Calculated properties

## InGaZnO4 (P2/m), Al–O complex (Al_Ga–O_i), Ga and Zn ordered in rows, charge +1, spin 1/2, about Cs symmetry, nucleus: In with 6 O at 2.13 to 2.36 Å, 2.36 Å from the atom with the most spin
r2SCAN on HSE06 geometries results
¹¹⁵In nuclear quadrupole coupling constant: 200 MHz
∫(ρ↑ − ρ↓) dV over the atom's Voronoi cell: -0.002 electrons

## OH-covered a-SiO2 with 4.1 OH nm⁻², reaction O-SiH3* + H2O → O-SiH2(OH)* + H2 (co-reactant's ligand exchange; following O-H* + SiH3(NiPr2) → O-SiH3* + HNiPr2; the grafted Si is bonded to one O of the surface), surface cell area 1.45 nm²
ωB97M-V//r2SCAN+rVV10 with a CCSD(T) cluster correction results
remark: not checked against measurements; one patch of a glass that a learned potential made
adsorption energy of the reactant before it reacts (negative values mean binding): -0.61 eV
reaction energy from separated reactants to separated products: -1.24 eV
reaction energy ΔE, separated reactants → adsorbed products (before desorption): -1.27 eV
energy required to desorb the gaseous product: 0.03 eV